Calculations on substitutional Cd on the Pd site (next to 10 Pd and 4 Te) in Pd13Te3 (Fd-3m) (1/26 substitution) with MN15-L yield an average DOS within approximately ±0.4 eV of the Fermi level of 0.510 states/eV per atom.
With r²SCAN, we obtain for a (10-10)-oriented Eu2PBr surface (R-3m) (slab thickness = 7.3 Å) an average DOS within approximately ±0.2 eV of the Fermi level of 1.277 states/eV per atom, a spin polarization near EF of 100 % and a maximum local spin moment of 6.652 μ_B.
With r²SCAN, we obtain for a neutral Fe vacancy (site 1 of 2) in Sr2LaFe3O9 (P-3m1) (45-atom cell) a mean outward relaxation of the nearest neighbours around the defect of 0.174 angstrom and a displacement d_max of the most displaced host atom of 0.175 angstrom.
Calculations on a neutral Al antisite on the Sn site (site 3 of 4) in Sn5AlMn6Zr (P-6m2) (simulation box of 39 atoms) with r²SCAN yield an average DOS within approximately ±0.4 eV of the Fermi level of 0.517 states/eV per atom, a spin polarization near EF of -21.77 % and a maximum local spin moment of 2.660 μ_B.
With PBEsol, we obtain for substitutional Pt on the Ta site in Ta2Ca2O7 (Fd-3m) (1/8 substitution) a ΔE_sub of 9.19 eV.
Calculations on substitutional Co on the Mg site in normal spinel Al2MgO4 (1/8 substitution) with DD-RSH-CAM yield a calculated widest DOS gap near the Fermi level EF of 8.871 eV, a calculated E_gap (HOMO-LUMO) of 8.871 eV, a total spin magnetic moment of the cell of 3 μ_B and a maximum local spin moment of 2.726 μ_B.
Calculations on perovskite YGaO3 (Pnma) with PBEsol (remark: without LO-TO splitting) yield a maximum zone-center phonon frequency (no LO-TO splitting) of 652 1/cm.
With r2SCAN+rVV10, we obtain for Hg substituting for Na (site 2 of 2) in Na2YInI6 (R3) (1 in 6) a total spin magnetic moment of the cell of 1 μ_B and a maximum local spin moment of 0.414 μ_B.
With TM, we obtain for a neutral Y vacancy (site 2 of 3) in Y2Se3 (C2/m) (30-atom cell, Se-rich) (remark: doubtful: it includes the strain energy of another functional's geometry) an energy of formation of 3.30 eV.
Calculations on substitutional Mn on the Cu site in AlCdCuTe3 (Cm) (1/6 substitution) with r2SCAN+rVV10 (remark: doubtful: it includes the strain energy of another functional's geometry) yield a ΔE_sub of 0.34 eV.
With r²SCAN, we obtain for a (010)-oriented PdLa2Ge2 surface (C2/m) (slab thickness = 8.8 Å) a specific surface energy of 1.21 J/m².
With PBEsol, we obtain for Cd12Be3As2Se13 (I-4) (pair in the far arrangement) a calculated widest DOS gap near the Fermi level EF of 0.781 eV and a calculated E_gap (HOMO-LUMO) of 0.000 eV.
With rVV10, we obtain for VS2 (Cmcm) a V/N of 17.6 Å³ per atom.
Calculations on a sheet of HfAg2Cl6 (P-31m) (3 monolayers) with mTASK (remark: doubtful: the cell may not be fully relaxed) yield an EA of 3.27 eV.
Calculations on a sheet of ordered MoSe1.5Te0.5 (C2/m) (2 monolayers) with r2SCAN+D3(BJ) yield an ionization potential (IP) of 4.74 eV.
Calculations on substitutional Au on the Ni site in NiMn2Cr (Fm-3m) (1/8 substitution) with BEEF-vdW (remark: doubtful) yield an average DOS within approximately ±0.4 eV of the Fermi level of 1.113 states/eV per atom, a spin polarization near EF of -33.83 %, a total spin magnetic moment of the cell of 33.44 μ_B and a maximum local spin moment of 2.638 μ_B.
Calculations on TiCuTlSe3 (P2_1/m) with PBEsol yield a formation energy from the elements of -0.73 eV atom⁻¹.
With r²SCAN, we obtain for Sn2IrRhBa (P4/nmm) a unit cell dimension a of 4.659 angstrom, a cell parameter along the c axis of 10.75 angstrom, a density ρ of 9.536 g/cc, an average nearest-neighbour interatomic distance of 2.851 angstrom and a minimum distance between any two atoms of 2.670 angstrom.
With HSE06, we obtain for substitutional O on the Cl site (next to 1 Mg and 2 Mn) in a sheet of MnMg2Cl6 (1/18 substitution) (remark: doubtful: it includes the strain energy of another functional's geometry) a ΔE_sub of 1.09 eV.
With r²SCAN, we obtain for a (100)-oriented In3Hf2Mg surface (Cmmm) (slab thickness = 4.2 Å) an E_vac − EF of 3.89 eV.
Calculations on a neutral Cr vacancy (site 1 of 3) in Cr3HfTi2N6 (P3m1) (48-atom cell) with PBEsol+DMFT yield a max. long-lived d moment (PM state) of 2.654 μ_B and a highest instantaneous on-site magnetic moment of the d electrons of 2.928 μ_B.
With HSE06, we obtain for a neutral vacancy on the Ta sublattice in FeTaB4 (P6/mmm) (24-atom host supercell, chemical potentials taken from the elemental phases) (remark: doubtful: it includes the strain energy of another functional's geometry) an energy of formation of 3.29 eV.
Calculations on a sheet of SnHf2SSe5 (Cm) (2 monolayers) with rVV10 yield a cleavage energy Ecl of 0.39 J/m².
Calculations on a (10-10)-oriented AlZn3Sc2 surface (P6_3/mmc) (slab thickness = 13.6 Å) with HSE06 (remark: doubtful: it includes the strain energy of another functional's geometry) yield a specific surface energy of 1.37 J/m².